compound  system  method  remark  Arrhenius activation energy at 250 °C, relative to the adsorbed state [eV]  log k (base 10, k in s⁻¹) for the surface reaction from the adsorbed state at 250 °C  lg(k_rev/s⁻¹), T = 250 °C  log10 γ (γ = reaction probability per collision) at 250 °C
SiOCH, modeled as methylated amorphous SiO2 with 2.8 Si-CH3 and 1.4 OH per nm²  reaction O-H* + CoCp(CO)2 → O-Co(CO)2* + CpH (CoCp(CO)2 = dicarbonyl(cyclopentadienyl)cobalt), in-plane cell area 1.45 nm², pressure of the gas 10 Pa  transition-state theory on rev-vdW-DF2//r2SCAN+rVV10  this method missed its lab check on sticking probabilities; one patch of a glass that a learned potential made; the slab may have a lower form  1.61  -2.9  10.5  -15.6